With a photodiode's simulation (drift-diffusion, with HSE06's gap and AMSET on r2SCAN's bands), we obtain for Ca3LaH9 [P-3m1] (wavelength: 450, thickness: 1000, diameter: 30, bias: 2, gap: HSE06, bands: semilocal) a bandwidth (BW) as a photodiode of 13.05 GHz, a quantum efficiency η at λ = 450 nm of 57 %, a product of 3 dB bandwidth and QE of 7.50 GHz and a saturation photocurrent per unit area of 2078.4 A/cm².